{"formula": "orthorhombic Zr3Ru2OsB3", "sg": "No. 51", "case": "species: Cu O2", "xc": "DFT (r2SCAN)", "negative of the reaction energy with solid Cu [eV per Cu atom]": 0.00, "mass of Cu taken up in step 1 relative to initial sample mass [%]": 0.0, "energy released on O2 uptake [eV per molecule]": 9.98, "gravimetric O2 uptake in the first step [%]": 1.0}